transition-state theory on optB88-vdW//r2SCAN+rVV10 gives the reaction SiMe2(NMe2)2 → SiMe2(NMe2)* + NMe2* (SiMe2(NMe2)2 = bis(dimethylamino)dimethylsilane) on pristine TiN(100) (in-plane cell area 1.16 nm², pressure of the gas 10 Pa) (remark: r2SCAN+rVV10 missed its lab check on sticking probabilities) an activation energy of the reaction from the adsorbed state, from the local Arrhenius slope at 250 °C of 0.99 eV, a log10 of the rate constant from the adsorbed state in s⁻¹ at 250 °C of 1.5, a log10 of the rate constant of the reverse reaction in s⁻¹ at 250 °C of -0.2 and a log10 of forward reaction events per site per second at 250 °C, disregarding the reverse reaction of -2.4.
TASK predicts that a Si dangling bond (backed by three Si, a centre of the Pb family) near the interface of SiO2 on Si(001) (model 2) (1.3 Å into the Si from interface 2) (remark: one site in one model; shallow levels aren't counted) has a q(EF = E_VBM), Si of 0.00 e and a charge state of lowest formation energy at the Si conduction band minimum of -1 e.
rev-vdW-DF2 predicts that the reaction AlH2I* → AlH2* + I* on Al/Co-terminated CoAl(110) (remark: this method missed its lab check; the saddle is mainly another motion than the bond's breaking) has an activation energy from the adsorbed reactant of 0.87 eV and a transition-state energy referenced to the vapour-phase reactant of -2.75 eV.
PBE0-D3(BJ)//ωB97X-D3(BJ) gives dissociative electron ionisation of an isolated AgI molecule into Ag⁺, neutral I and 2 outgoing electrons (remark: not checked against measurements; includes a large, rough spin-orbit shift) a thermodynamic threshold (T = 0 K) of 10.02 eV.
rev-vdW-DF2//r2SCAN+rVV10 gives the reaction CoCp(CO)2 → Co(C5H5)(CO)* + CO* (CoCp(CO)2 = dicarbonyl(cyclopentadienyl)cobalt) at a full inhibitor layer of bis(dimethylamino)dimethylsilane (bound by SiMe2(NMe2)2 → SiC6H17N2* + ½ H2; 1.9 per nm²), less one molecule per cell, on Ru (0001), bare (A = 1.57 nm² per cell) (remark: not checked against measurements; from a constrained structure, not a true saddle) a transition-state level, with the zero of energy at the separated reactants of -2.90 eV and a reaction barrier from the adsorbed state of 0.09 eV.
transition-state theory on r2SCAN+rVV10 predicts that the reaction [C2H3O2]* + Mo(cht)(CO)3 → [C2H3O2]Mo(cht)(CO)2* + CO (Mo(cht)(CO)3 = tricarbonyl(cycloheptatriene)molybdenum) at a full inhibitor layer of acetic acid (bound by AcOH + NH2* → C2H3O2* + NH3; 4.3 per nm²) on a-Si3N4 surface bearing 4.3 NH2 groups and 4.3 NH groups per nm² (in-plane cell area 1.16 nm², pressure of the gas 10 Pa) (remark: not checked against measurements; its edge-sharing tetrahedra may be unusually reactive; one patch of a glass that a learned potential made; the slab has a lower form; with estimated vibrations) has a −kB d ln k_des/d(1/T) of the gaseous product at 250 °C of 0.17 eV, a log₁₀ of the Arrhenius prefactor for desorption of the gaseous reaction product, in s⁻¹, at 250 °C of 14.6 and a base-10 logarithm of the product desorption rate constant in s⁻¹ at 250 °C of 13.0.
ωB97M(2)//PBE0-D3(BJ) gives gaseous RuHCl2 a relative energy of the broken-symmetry doublet (quartet = 0) of 60.1 kJ mol⁻¹.
rev-vdW-DF2 predicts that HI adsorbate on Mo5Si3(110), Si-terminated (remark: this method missed its lab check on binding energies; some starts fell apart, so it may be short-lived) has a Gibbs adsorption energy within the harmonic approximation at 200 °C and 10 Pa of 0.61 eV, a Gibbs adsorption energy within the harmonic approximation at 300 °C and 10 Pa of 0.83 eV and a Gibbs adsorption energy within the harmonic approximation at 400 °C and 10 Pa of 1.06 eV.
r2SCAN+rVV10 with HSE06 band edges predicts that interstitial Ru in GeAsSe [Pnna] (remark: a lower state may be missing; less sure for a partly filled d or f shell) has a transition level ε(2+/+) measured from the VBM of 0.59 eV, a transition level ε(2+/+) measured down from the CBM of 1.68 eV, a transition level ε(+/0) measured from the VBM of 0.92 eV, a transition level ε(+/0) measured down from the CBM of 1.35 eV, a transition level ε(0/-) measured from the VBM of 1.50 eV and a transition level ε(0/-) measured down from the CBM of 0.77 eV.
HSE06-D3(BJ)//r2SCAN+rVV10 with a ωB97M-V cluster correction predicts that the reaction SiH3CH3(g) → SiH2CH3* + H* (dissociative adsorption) at two bonded surface atoms (bare Si and bare Si) on otherwise H-covered Si(110) (1.25 nm² cell) (remark: r2SCAN+rVV10 missed its lab check on barriers) has an energy barrier measured from the adsorbed state of 0.48 eV, a ΔE‡ measured from the infinitely separated reactants of -0.07 eV, a reverse reaction barrier of 2.34 eV and an overall reaction barrier, maximum energy rise from any state to a subsequent state of 0.48 eV.
r2SCAN ΔSCF on r2SCAN+rVV10 geometries gives an O atom (bonded to H and C, and to Zn of the surface; donating an H bond to O) of intact adsorbed MeOH on hydroxylated (0001) surface of wurtzite ZnO with 5.6 bridging OH groups per nm² (0.92 nm⁻² coverage) (remark: the slab has an unscreened polarization field; the slab's own field lowers the top's lines by roughly 0.2 eV against the substrate's; a bond of the surface opens) an O 1s binding energy (referenced to the vacuum level of the adsorbate-free surface, calibrated to one measured line) of 536.01 eV, a ΔEB(O 1s) relative to the substrate line of 2.74 eV and an initial-state contribution to the O 1s core-level shift relative to the substrate peak of 1.24 eV.
transition-state theory on HSE06-D3(BJ)//r2SCAN+rVV10 predicts that the reaction [C4H9O3P]H* + MoO2Cl2 → [C4H9O3P]MoO2Cl* + HCl at a full inhibitor layer of butylphosphonic acid (bound by BuPO3H2 + OH* → PC4H10O3* + H2O; 0.7 per nm²) on model SiOCH: methylated a-SiO2, 2.8 Si-CH3 nm⁻², 1.4 OH nm⁻² (in-plane cell area 1.45 nm², pressure of the gas 10 Pa) (remark: not checked against measurements; from a constrained structure, not a true saddle; one patch of a glass that a learned potential made; the constraint may raise the top; the slab may have a lower form; with estimated vibrations) has an activation energy of the reaction from the adsorbed state, from the local Arrhenius slope at 400 °C of 0.61 eV, a log10 of the rate constant from the adsorbed state in s⁻¹ at 400 °C of 8.6 and a log10 of the reactive sticking coefficient at 400 °C of -1.6.
LAK on r2SCAN geometries gives an O atom (bonded to 1 In and 2 Ga; 2.45 Å from the defect) at interstitial H (charge -1; as H on metal; nearest metals Zn at 1.6 Å, Ga at 1.9 Å, Zn at 2.3 Å, Ga at 2.8 Å and Ga at 3.0 Å) in amorphous phase of In-Ga-Zn-O with 2:3:1 cation stoichiometry (remark: such values missed their lab check; a learned potential made the glass; usually not the lowest form at this charge) a NQCC C_Q for ¹⁷O of 5.21 MHz.
PBE0-D3(BJ) gives the gas-phase reaction InMe3(OH2) → InMe3 + H2O an interatomic distance from indium to the oxygen atom of the leaving ligand in the reactant of 2.491 angstrom, a Σ(Wiberg-Mayer bond orders) to the leaving ligand of 0.21, a k_rel (relaxed force constant) of the bond undergoing dissociation of 32 N/m, a Bader fragment charge of the leaving ligand before dissociation of 0.04 e and a vertical electronic dissociation energy (unrelaxed fragments) of 43 kJ mol⁻¹.
ωB97X-D3(BJ) predicts that gaseous BiH3 (name: bismuth trihydride) has a centre-to-ligand Bi–H distance of 1.776 angstrom and a bond angle ∠(H–Bi–H) of 91 °.
CCSD(T)//ωB97X-D3(BJ) predicts that the gas-phase dissociation GeMe3(SiH3) → GeMe3 + SiH3 (remark: not checked against measurements) has a dissociation energy at 0 K of 3.18 eV.
rev-vdW-DF2 predicts that Mo(110) with adsorbed CH2C(O)O has a q_ads (Bader) of -1.23 e, a work-function difference between the surface with and without the adsorbate, one adsorbate per 1.12 nm² of -0.20 eV and a highest adsorbate normal-mode frequency (harmonic approximation) of 3152 cm⁻¹.
r²SCAN predicts that interstitial B at the Σ3 (112)[1-10] symmetric tilt grain boundary in fluorite CoSi2 (one solute per 1.04 nm² of boundary area) (remark: not checked against measurements) has a segregation energy at the most stable site, relative to an interstitial site in bulk CoSi2 (negative = favourable) of -1.50 eV.
a collision-limit estimate on PBE0-D3(BJ) gives the gas-phase reaction CuCp(CO) → CuCp + CO (remark: not checked against measurements) an upper limit of log10 k∞ (k∞ in s⁻¹) at 200 °C of -4.6, an upper limit of log10 k∞ (k∞ in s⁻¹) at 300 °C of -0.7 and an upper limit of log10 k∞ (k∞ in s⁻¹) at 400 °C of 2.1.
r2SCAN on HSE06 geometries gives the F_i–V_Ge complex in zincblende Si0.5Ge0.5 (an ordered alloy, charge -1, spin 1, about Cs symmetry, nucleus: Si with 4 Ge at 2.40 Å, 6.09 Å from the atom with the most spin, mean of 2 alike) (remark: the isotropic part lacks core polarization) an A_iso(²⁹Si) of -7.76 MHz and an axial component b of the ²⁹Si hyperfine tensor (A∥ = a + 2b) of -0.84 MHz.
PBEsol + Boltzmann transport with a constant relaxation time gives cubic In1 Zr3 [Pm-3m] (after r2SCAN structural relaxation) (remark: the same calculation in r2SCAN missed its lab check on Hall coefficients for a constant mean free path) an ordinary RH (295 K, B → 0) of 1.91 ×10⁻¹⁰ m³/C.
HISS predicts that substitutional N at the O site in a-InGaZnO with In:Ga:Zn = 1:1:2 (O site whose first shell was Zn (1.93, 2.01, 2.11 Å) and In (2.08 Å), electron chemical potential at the CBM, atomic chemical potentials set by ½N2 and ½O2) (remark: a learned potential made the glass; not checked against measurements, and a related check on crystals missed; a single hole may be bound too weakly; one site in one model) has a formation energy of the defect in the 0 charge state of 4.79 eV.
GGA-PBEsol gives wurtzite Al0.67Sc0.33N with 12.5% Y on the cation sublattice (cell and ions relaxed to zero stress, single Al26Sc16Y6N48 SQS cell) (remark: the same calculation in HSE06 missed its lab check) a theoretical Eg (counting any defect levels) of 2.91 eV.
scalar-relativistic LDA predicts that the As–Hf pair (neutral atoms, isolated) (zero of energy at infinitely separated atoms, lowest electronic state obtained) (remark: not checked against measurements) has an interatomic potential energy U(r) at r = 0.8 Å of 473.4 eV and an interatomic potential energy U(r) at r = 0.9 Å of 288.7 eV.